Simulation summary

With LAK with a full core hole on r²SCAN geometries, we obtain for an O atom (neighbours Ga at 1.80 Å (which has 3 O), Ga at 1.95 Å (5 O), Zn at 1.95 Å (4 O); 2.7 Å from the defect) at an O vacancy (charge +2; the missing O was bonded to 1 In, 1 Ga and 1 Zn; nearest metals Ga at 2.4 Å, Zn at 2.6 Å, In at 2.6 Å, Ga at 2.8 Å and Ga at 2.9 Å) in amorphous In-Ga-Zn oxide (In:Ga:Zn = 1:4:1) (remark: such values missed their lab check; a learned potential made the glass) a defect-induced shift of the same atom's O K-edge onset of -1.46 eV and an O K-edge XAS centroid shift vs. the same atom in the defect-free structure of -0.15 eV.

With r²SCAN with half a core hole, we obtain for an O atom (neighbours Ga at 1.83 Å (which has 4 O), Zn at 1.91 Å (4 O), Zn at 1.97 Å (4 O); 2.53 Å from the defect) at an O vacancy (charge 0; the missing O was bonded to 2 In and 2 Zn; nearest metals In at 1.6 Å, In at 1.9 Å, Zn at 2.4 Å, Zn at 3.1 Å and Ga at 3.6 Å) in low-density a-InGaZnO4 (ρ = 5.53 g/cm³) (remark: such values missed their lab check; a learned potential made the glass) a defect-induced shift of the same atom's O K-edge onset of -0.29 eV and an O K-edge XAS centroid shift vs. the same atom in the defect-free structure of -0.35 eV.

With LAK with a full core hole on r²SCAN geometries, we obtain for an O atom (of a hydroxyl; neighbours In at 2.09 Å (which has 5 O), In at 2.16 Å (6 O); H at 0.986 Å; 0.99 Å from the defect) at interstitial H (charge +1; as a hydroxyl; nearest metals Ga at 2.4 Å, In at 2.5 Å, In at 2.5 Å, Zn at 2.7 Å and Ga at 2.9 Å) in amorphous InGaZnO_x (In/Ga/Zn molar ratio 1/3/2) (remark: such values missed their lab check; a learned potential made the glass) a defect-induced shift of the same atom's O K-edge onset of 2.60 eV and an O K-edge XAS centroid shift vs. the same atom in the defect-free structure of 1.45 eV.

Calculations on an O atom (neighbours Zn at 1.89 Å (which has 4 O), Zn at 1.90 Å (4 O), In at 2.19 Å (5 O); 3.12 Å from the defect) at an O vacancy (charge 0; the missing O was bonded to 2 In and 2 Zn; nearest metals Zn at 1.5 Å, Zn at 1.6 Å, In at 2.3 Å, In at 2.6 Å and Zn at 2.9 Å) in amorphous indium-zinc oxide (1:2 In:Zn) with LAK with a full core hole on r²SCAN geometries (remark: such values missed their lab check; a learned potential made the glass) yield a defect-induced shift of the same atom's O K-edge onset of -0.37 eV and an O K-edge XAS centroid shift vs. the same atom in the defect-free structure of 0.09 eV.

Calculations on an O atom (neighbours Ga at 1.82 Å (which has 4 O), Zn at 1.92 Å (4 O), Zn at 1.93 Å (4 O); 2.99 Å from the defect) at an O vacancy (charge 0; the missing O was bonded to 4 Zn; nearest metals Zn at 1.5 Å, Zn at 1.5 Å, Zn at 1.8 Å, Ga at 2.9 Å and Zn at 3.0 Å) in amorphous gallium-zinc oxide (1:2 Ga:Zn) with r²SCAN with half a core hole (remark: such values missed their lab check; a learned potential made the glass) yield a defect-induced shift of the same atom's O K-edge onset of -0.47 eV and an O K-edge XAS centroid shift vs. the same atom in the defect-free structure of 0.04 eV.

Calculations on an O atom (of a hydroxyl; neighbours Ga at 1.87 Å (which has 4 O), Ga at 1.89 Å (5 O); H at 1.016 Å; 1.02 Å from the defect) at interstitial H (charge +1; as a hydroxyl; nearest metals Ga at 2.3 Å, Ga at 2.6 Å, In at 2.7 Å, Ga at 2.8 Å and In at 3.0 Å) in amorphous In-Ga-Zn oxide (In:Ga:Zn = 1:2:1) with r²SCAN with a full core hole (remark: such values missed their lab check; a learned potential made the glass) yield a defect-induced shift of the same atom's O K-edge onset of 1.72 eV and an O K-edge XAS centroid shift vs. the same atom in the defect-free structure of 1.07 eV.

With r²SCAN with half a core hole, we obtain for an O atom (of a hydroxyl; neighbours Zn at 1.97 Å (which has 4 O), Zn at 2.08 Å (5 O), Zn at 2.21 Å (5 O); H at 0.976 Å; 0.98 Å from the defect) at interstitial H (charge +1; as a hydroxyl; nearest metals Zn at 2.4 Å, Zn at 2.5 Å, Zn at 2.5 Å, Zn at 2.7 Å and In at 3.2 Å) in amorphous In-Ga-Zn oxide (In:Ga:Zn = 1:1:4) (remark: such values missed their lab check; a learned potential made the glass) a defect-induced shift of the same atom's O K-edge onset of 1.89 eV and an O K-edge XAS centroid shift vs. the same atom in the defect-free structure of 1.15 eV.

Calculations on an O atom (of a hydroxyl; neighbours Zn at 2.02 Å (which has 4 O), Zn at 2.03 Å (4 O), Zn at 2.08 Å (4 O); H at 0.997 Å; 1.0 Å from the defect) at interstitial H (charge +1; as a hydroxyl; nearest metals Zn at 2.3 Å, Zn at 2.4 Å, Zn at 2.6 Å, In at 2.8 Å and Zn at 3.0 Å) in amorphous InGaZnO_x (In/Ga/Zn molar ratio 5/1/3) with r²SCAN with a full core hole (remark: such values missed their lab check; a learned potential made the glass) yield a defect-induced shift of the same atom's O K-edge onset of 2.15 eV and an O K-edge XAS centroid shift vs. the same atom in the defect-free structure of 0.97 eV.

With LAK with a full core hole on r²SCAN geometries, we obtain for an O atom (of a hydroxyl; neighbours Ga at 1.87 Å (which has 4 O), Ga at 2.05 Å (5 O); H at 0.997 Å; 1.0 Å from the defect) at interstitial H (charge +1; as a hydroxyl; nearest metals Ga at 2.2 Å, Ga at 2.5 Å, Ga at 2.7 Å, In at 2.8 Å and Ga at 3.3 Å) in amorphous InGaZnO_x (In/Ga/Zn molar ratio 2/2/1) (remark: such values missed their lab check; a learned potential made the glass) a defect-induced shift of the same atom's O K-edge onset of 1.67 eV and an O K-edge XAS centroid shift vs. the same atom in the defect-free structure of 1.02 eV.

With r²SCAN with half a core hole, we obtain for an O atom (neighbours In at 2.06 Å (which has 5 O), In at 2.06 Å (5 O), In at 2.11 Å (6 O); 2.77 Å from the defect) at an O vacancy (charge 0; the missing O was bonded to 3 In and 1 Ga; nearest metals Ga at 1.5 Å, In at 2.0 Å, In at 2.4 Å, In at 2.5 Å and Ga at 3.5 Å) in amorphous indium-gallium oxide (1:1 In:Ga) (remark: such values missed their lab check; a learned potential made the glass) a defect-induced shift of the same atom's O K-edge onset of -0.09 eV and an O K-edge XAS centroid shift vs. the same atom in the defect-free structure of -0.13 eV.

With r²SCAN with half a core hole, we obtain for a hydroxyl's O at interstitial H (charge +1) in amorphous Ga-Zn oxide (Ga:Zn = 1:1) (remark: such values missed their lab check; a learned potential made the glass; some sites include a lasting rearrangement of the glass) a ΔE_onset (O K-edge XAS, same atom with defect minus without, max over 32 sites) of 2.59 eV, a SD (1σ) of the shift in O K-edge XANES onset energy over 32 sites of 0.40 eV, an O K-edge XANES onset-energy shift relative to the defect-free host at the same atom, averaged over the 6 sites coordinated by 2 Ga of 1.86 eV, an average defect-induced shift in the oxygen K-edge absorption onset over the 12 sites with 1 Ga and 1 Zn bonded neighbours, each referenced to the same atom without the defect of 1.92 eV, an average defect-induced shift in the oxygen K-edge absorption onset over the 9 sites with 1 Ga and 2 Zn bonded neighbours, each referenced to the same atom without the defect of 1.78 eV and an O K-edge XANES onset-energy shift relative to the defect-free host at the same atom, averaged over the 5 sites coordinated by 3 Zn of 2.21 eV.

With LAK with a full core hole on r²SCAN geometries, we obtain for an O atom (neighbours Ga at 1.86 Å (which has 5 O), Zn at 1.89 Å (5 O), Zn at 1.90 Å (4 O); 3.94 Å from the defect) at an O vacancy (charge +2; the missing O was bonded to 3 In and 1 Zn; nearest metals Zn at 2.0 Å, In at 2.2 Å, In at 2.6 Å, Zn at 2.8 Å and In at 3.2 Å) in amorphous InGaZnO_x (In/Ga/Zn molar ratio 2/1/2) (remark: such values missed their lab check; a learned potential made the glass) a defect-induced shift of the same atom's O K-edge onset of 0.37 eV and an O K-edge XAS centroid shift vs. the same atom in the defect-free structure of 0.47 eV.

Calculations on an O atom (neighbours Ga at 1.93 Å (which has 3 O), Zn at 1.96 Å (4 O), In at 2.13 Å (5 O), Zn at 2.25 Å (5 O); 3.06 Å from the defect) at an O vacancy (charge 0; the missing O was bonded to 2 Ga and 1 Zn; nearest metals Ga at 1.5 Å, Ga at 1.7 Å, Zn at 2.0 Å, Zn at 3.5 Å and Ga at 3.6 Å) in amorphous InGaZnO_x (In/Ga/Zn molar ratio 1/1/2) with r²SCAN with half a core hole (remark: such values missed their lab check; a learned potential made the glass) yield a defect-induced shift of the same atom's O K-edge onset of -0.72 eV and an O K-edge XAS centroid shift vs. the same atom in the defect-free structure of -0.04 eV.

Calculations on a hydroxyl's O at interstitial H (charge +1) in amorphous indium-gallium oxide (2:1 In:Ga) with r²SCAN with a full core hole (remark: such values missed their lab check; a learned potential made the glass; some sites include a lasting rearrangement of the glass) yield an O K-edge XANES onset-energy shift relative to the defect-free host at the same atom, averaged over the 11 sites coordinated by 3 In of 1.99 eV, an average defect-induced shift in the oxygen K-edge absorption onset over the 3 sites with 1 In and 1 Ga bonded neighbours, each referenced to the same atom without the defect of 1.64 eV, an average defect-induced shift in the oxygen K-edge absorption onset over the 7 sites with 1 In and 2 Ga bonded neighbours, each referenced to the same atom without the defect of 1.73 eV, a shift of the intensity-weighted mean energy of the oxygen K-edge absorption from the same atom's defect-free value, averaged across 33 sites of 0.90 eV, a shift in the centre of gravity of the O K-edge absorption with respect to the same atom in the absence of the defect, minimum across 33 sites of 0.30 eV and an O K-edge XANES centroid shift vs. the same atom without the defect (max of 33 sites) of 1.42 eV.

Calculations on an O atom (neighbours Ga at 1.87 Å (which has 4 O), Ga at 1.87 Å (4 O), Zn at 1.92 Å (4 O); 3.9 Å from the defect) at an O vacancy (charge 0; the missing O was bonded to 3 Ga; nearest metals Ga at 1.4 Å, Ga at 2.2 Å, Ga at 2.8 Å, Zn at 3.3 Å and Ga at 3.3 Å) in amorphous Ga-Zn oxide (Ga:Zn = 2:1) with r²SCAN with half a core hole (remark: such values missed their lab check; a learned potential made the glass) yield a defect-induced shift of the same atom's O K-edge onset of 0.44 eV and an O K-edge XAS centroid shift vs. the same atom in the defect-free structure of 0.05 eV.

Calculations on an O atom (neighbours Ga at 1.85 Å (which has 5 O), Ga at 1.88 Å (5 O), Ga at 1.94 Å (4 O); 2.62 Å from the defect) at an O vacancy (charge 0; the missing O was bonded to 3 Ga; nearest metals Ga at 1.5 Å, Ga at 1.6 Å, Ga at 2.1 Å, Ga at 3.3 Å and Ga at 3.4 Å) in amorphous indium-gallium oxide (1:5 In:Ga) with r²SCAN with a full core hole (remark: such values missed their lab check; a learned potential made the glass) yield a defect-induced shift of the same atom's O K-edge onset of -0.32 eV and an O K-edge XAS centroid shift vs. the same atom in the defect-free structure of 0.11 eV.

With r²SCAN with a full core hole, we obtain for an O atom (neighbours In at 2.00 Å (which has 4 O), In at 2.03 Å (5 O), In at 2.19 Å (5 O); 3.04 Å from the defect) at an O vacancy (charge +2; the missing O was bonded to 1 In and 2 Zn; nearest metals In at 2.4 Å, Zn at 2.4 Å, Zn at 2.7 Å, In at 3.6 Å and In at 3.7 Å) in amorphous indium-zinc oxide (5:1 In:Zn) (remark: such values missed their lab check; a learned potential made the glass) a defect-induced shift of the same atom's O K-edge onset of -0.74 eV and an O K-edge XAS centroid shift vs. the same atom in the defect-free structure of -0.12 eV.

Calculations on an O atom (neighbours Ga at 1.88 Å (which has 5 O), Zn at 2.07 Å (5 O), In at 2.08 Å (5 O), Zn at 2.27 Å (5 O); 3.16 Å from the defect) at an O vacancy (charge +2; the missing O was bonded to 3 In; nearest metals In at 2.5 Å, In at 2.6 Å, In at 3.0 Å, Zn at 3.2 Å and Zn at 3.4 Å) in amorphous InGaZnO_x (In/Ga/Zn molar ratio 3/1/2) with LAK with a full core hole on r²SCAN geometries (remark: such values missed their lab check; a learned potential made the glass) yield a defect-induced shift of the same atom's O K-edge onset of -0.43 eV and an O K-edge XAS centroid shift vs. the same atom in the defect-free structure of 0.60 eV.

Calculations on an O atom (neighbours In at 2.03 Å (which has 5 O), In at 2.12 Å (5 O), In at 2.17 Å (5 O); 2.7 Å from the defect) at an O vacancy (charge 0; the missing O was bonded to 3 In; nearest metals In at 1.7 Å, In at 2.1 Å, In at 2.5 Å, In at 3.1 Å and In at 3.1 Å) in amorphous InGaZnO_x (In/Ga/Zn molar ratio 4/1/1) with r²SCAN with a full core hole (remark: such values missed their lab check; a learned potential made the glass; it may ionize in a larger cell) yield a defect-induced shift of the same atom's O K-edge onset of -0.02 eV and an O K-edge XAS centroid shift vs. the same atom in the defect-free structure of -0.18 eV.

With r²SCAN with a full core hole, we obtain for an O atom (neighbours Ga at 1.93 Å (which has 4 O), Ga at 1.95 Å (5 O), Ga at 1.95 Å (3 O), Zn at 2.37 Å (6 O); 2.67 Å from the defect) at an O vacancy (charge 0; the missing O was bonded to 3 Ga; nearest metals Ga at 1.5 Å, Ga at 1.6 Å, Ga at 2.8 Å, Ga at 3.1 Å and Ga at 3.7 Å) in amorphous Ga-Zn oxide (Ga:Zn = 5:1) (remark: such values missed their lab check; a learned potential made the glass) a defect-induced shift of the same atom's O K-edge onset of 0.19 eV and an O K-edge XAS centroid shift vs. the same atom in the defect-free structure of -0.11 eV.

With r²SCAN with half a core hole, we obtain for an O atom (of a hydroxyl; neighbours Ga at 1.88 Å (which has 4 O), In at 2.15 Å (6 O); H at 0.975 Å; 0.98 Å from the defect) at interstitial H (charge +1; as a hydroxyl; nearest metals Ga at 2.4 Å, Ga at 2.6 Å, In at 2.7 Å, Ga at 2.8 Å and Ga at 3.0 Å) in amorphous In-Ga-Zn oxide (In:Ga:Zn = 2:3:1) (remark: such values missed their lab check; a learned potential made the glass) a defect-induced shift of the same atom's O K-edge onset of 2.16 eV and an O K-edge XAS centroid shift vs. the same atom in the defect-free structure of 1.25 eV.

With r²SCAN with half a core hole, we obtain for an O atom (of a hydroxyl; neighbours Ga at 1.94 Å (which has 4 O), In at 2.29 Å (5 O), In at 2.35 Å (6 O); H at 0.978 Å; 0.98 Å from the defect) at interstitial H (charge +1; as a hydroxyl; nearest metals Ga at 2.4 Å, In at 2.6 Å, In at 2.7 Å, In at 3.4 Å and In at 3.6 Å) in amorphous indium-gallium oxide (3:1 In:Ga) (remark: such values missed their lab check; a learned potential made the glass) a defect-induced shift of the same atom's O K-edge onset of 2.43 eV and an O K-edge XAS centroid shift vs. the same atom in the defect-free structure of 1.26 eV.

Calculations on the O atom (of those within 4 Å) whose 1s level changes most at an O vacancy (charge +2) in amorphous InGaZnO_x (In/Ga/Zn molar ratio 4/2/3) with LAK with a full core hole on r²SCAN geometries (remark: such values missed their lab check; a learned potential made the glass; some sites aren't minima in HSE06; some sites include a lasting rearrangement of the glass) yield an O K-edge NEXAFS onset shift from the defect-free reference at the same atom, averaged over 5 sites with 2 In, 1 Ga and 1 Zn nearest neighbors of 0.03 eV, an O K-edge XANES onset-energy shift relative to the defect-free host at the same atom, averaged over the 3 sites coordinated by 3 In of -0.07 eV, an average defect-induced shift in the oxygen K-edge absorption onset over the 3 sites with 3 In and 1 Zn bonded neighbours, each referenced to the same atom without the defect of -0.62 eV, a shift of the intensity-weighted mean energy of the oxygen K-edge absorption from the same atom's defect-free value, averaged across 24 sites of -0.09 eV, a shift in the centre of gravity of the O K-edge absorption with respect to the same atom in the absence of the defect, minimum across 24 sites of -0.54 eV and an O K-edge XANES centroid shift vs. the same atom without the defect (max of 24 sites) of 0.37 eV.

Calculations on an O atom (of a hydroxyl; neighbours Zn at 2.04 Å (which has 4 O), Zn at 2.06 Å (4 O), In at 2.47 Å (6 O); H at 0.989 Å; 0.99 Å from the defect) at interstitial H (charge +1; as a hydroxyl; nearest metals Zn at 2.4 Å, Zn at 2.4 Å, Zn at 2.5 Å, In at 2.7 Å and Zn at 2.7 Å) in amorphous In-Zn oxide (In:Zn = 1:5) with LAK with a full core hole on r²SCAN geometries (remark: such values missed their lab check; a learned potential made the glass) yield a defect-induced shift of the same atom's O K-edge onset of 1.84 eV and an O K-edge XAS centroid shift vs. the same atom in the defect-free structure of 1.16 eV.

With r²SCAN with half a core hole, we obtain for an O atom (of a hydroxyl; neighbours Zn at 1.97 Å (which has 5 O), Zn at 2.16 Å (4 O), In at 2.22 Å (6 O); H at 0.984 Å; 0.98 Å from the defect) at interstitial H (charge +1; as a hydroxyl; nearest metals Zn at 2.4 Å, In at 2.5 Å, Zn at 2.5 Å, Ga at 2.6 Å and Zn at 2.7 Å) in amorphous In-Ga-Zn oxide (In:Ga:Zn = 3:2:1) (remark: such values missed their lab check; a learned potential made the glass) a defect-induced shift of the same atom's O K-edge onset of 2.41 eV and an O K-edge XAS centroid shift vs. the same atom in the defect-free structure of 1.43 eV.

With r²SCAN with half a core hole, we obtain for an O atom (neighbours Ga at 1.85 Å (which has 4 O), Zn at 2.07 Å (5 O), In at 2.12 Å (4 O); 3.01 Å from the defect) at an O vacancy (charge 0; the missing O was bonded to 3 In and 1 Ga; nearest metals Ga at 1.7 Å, In at 1.9 Å, In at 2.4 Å, In at 2.9 Å and In at 3.5 Å) in amorphous InGaZnO_x (In/Ga/Zn molar ratio 10/1/1) (remark: such values missed their lab check; a learned potential made the glass) a defect-induced shift of the same atom's O K-edge onset of -0.55 eV and an O K-edge XAS centroid shift vs. the same atom in the defect-free structure of -0.02 eV.

With r²SCAN with a full core hole, we obtain for an O atom (of a hydroxyl; neighbours Zn at 2.01 Å (which has 4 O), Zn at 2.01 Å (4 O), Ga at 2.03 Å (5 O); H at 0.997 Å; 1.0 Å from the defect) at interstitial H (charge +1; as a hydroxyl; nearest metals Zn at 2.3 Å, Zn at 2.4 Å, Ga at 2.5 Å, Zn at 2.6 Å and Ga at 2.7 Å) in amorphous InGaZnO_x (In/Ga/Zn molar ratio 1/3/6) (remark: such values missed their lab check; a learned potential made the glass) a defect-induced shift of the same atom's O K-edge onset of 1.76 eV and an O K-edge XAS centroid shift vs. the same atom in the defect-free structure of 0.72 eV.

Calculations on an O atom (neighbours Ga at 1.87 Å (which has 4 O), Zn at 1.89 Å (3 O), Zn at 1.99 Å (4 O), Zn at 2.37 Å (4 O); 2.66 Å from the defect) at an O vacancy (charge +2; the missing O was bonded to 1 Ga and 2 Zn; nearest metals Zn at 2.2 Å, Zn at 2.3 Å, Ga at 2.7 Å, Ga at 3.1 Å and Zn at 3.3 Å) in amorphous gallium-zinc oxide (1:5 Ga:Zn) with r²SCAN with half a core hole (remark: such values missed their lab check; a learned potential made the glass; includes a lasting rearrangement of the glass) yield a defect-induced shift of the same atom's O K-edge onset of -0.37 eV and an O K-edge XAS centroid shift vs. the same atom in the defect-free structure of -0.02 eV.

With r²SCAN with half a core hole, we obtain for an O atom (neighbours Zn at 1.91 Å (which has 5 O), Zn at 1.92 Å (4 O), In at 2.24 Å (4 O); 3.1 Å from the defect) at an O vacancy (charge 0; the missing O was bonded to 3 In; nearest metals In at 1.3 Å, In at 1.7 Å, In at 3.4 Å, Zn at 3.5 Å and In at 3.5 Å) in amorphous indium-zinc oxide (2:1 In:Zn) (remark: such values missed their lab check; a learned potential made the glass; the structure isn't a minimum in HSE06; it may ionize in a larger cell; includes a lasting rearrangement of the glass) a defect-induced shift of the same atom's O K-edge onset of -0.53 eV and an O K-edge XAS centroid shift vs. the same atom in the defect-free structure of -0.07 eV.

With r²SCAN with a full core hole, we obtain for an O atom (neighbours Ga at 1.85 Å (which has 4 O), Ga at 1.98 Å (5 O), In at 2.13 Å (5 O); 3.13 Å from the defect) at an O vacancy (charge 0; the missing O was bonded to 4 In; nearest metals In at 1.9 Å, In at 2.1 Å, In at 2.2 Å, Ga at 3.3 Å and In at 3.6 Å) in amorphous In-Ga oxide (In:Ga = 1:2) (remark: such values missed their lab check; a learned potential made the glass) a defect-induced shift of the same atom's O K-edge onset of -0.35 eV and an O K-edge XAS centroid shift vs. the same atom in the defect-free structure of 0.15 eV.

With r²SCAN with half a core hole, we obtain for an O atom (neighbours In at 2.14 Å (which has 5 O), In at 2.15 Å (6 O), In at 2.21 Å (5 O), In at 2.38 Å (6 O); 2.42 Å from the defect) at an O vacancy (charge 0; the missing O was bonded to 4 In; nearest metals In at 2.0 Å, In at 2.2 Å, In at 2.5 Å, In at 2.5 Å and In at 3.4 Å) in In2O3 in the amorphous state (remark: such values missed their lab check; a learned potential made the glass; it may ionize in a larger cell) a defect-induced shift of the same atom's O K-edge onset of -0.98 eV and an O K-edge XAS centroid shift vs. the same atom in the defect-free structure of -0.35 eV.

With r²SCAN with a full core hole, we obtain for an O atom (of a hydroxyl; neighbours In at 2.10 Å (which has 6 O), In at 2.20 Å (5 O), In at 2.32 Å (6 O); H at 0.973 Å; 0.97 Å from the defect) at interstitial H (charge +1; as a hydroxyl; nearest metals Zn at 2.3 Å, In at 2.5 Å, In at 2.5 Å, In at 2.7 Å and In at 2.8 Å) in amorphous In-Zn oxide (In:Zn = 1:3) (remark: such values missed their lab check; a learned potential made the glass) a defect-induced shift of the same atom's O K-edge onset of 2.20 eV and an O K-edge XAS centroid shift vs. the same atom in the defect-free structure of 0.94 eV.